DFT results

r²SCAN molecular dynamics run on free monolayer of h-BN, recoil ejection of N from the surface, kick 25° from the outward normal at a random open azimuth to the N atom, which has 3 N-B bonds to the surface and is outermost, 4.06 nm² cell at 0 K, one trajectory after a recoil of 20.71 eV finished: spin moment inside the atomic spheres of the nitrogen at 39.62 fs = 1.73 μB, spin moment inside the atomic spheres of the nitrogen at 49.08 fs = 1.85 μB